Calculations on an isolated Al adatom on strained Ta(110) (in-plane εxx = εyy = −1.5%) with r2SCAN+rVV10 yield a distance to the nearest Ta atom (at the easiest hop's saddle) of 2.63 Å, a height above the clean surface's outermost atom (at the easiest hop's saddle) of 2.08 Å, a Bader charge (at the easiest hop's saddle) of 0.11 e and a magnitude of its Hirshfeld spin moment (at the easiest hop's saddle) of 0.00 μB.